crystal  symmetry  functional  remark  highest-frequency Γ mode without LO–TO splitting [cm⁻¹]
ZrLi₂TeO₆  R3, #146  HSE06  without LO-TO splitting  833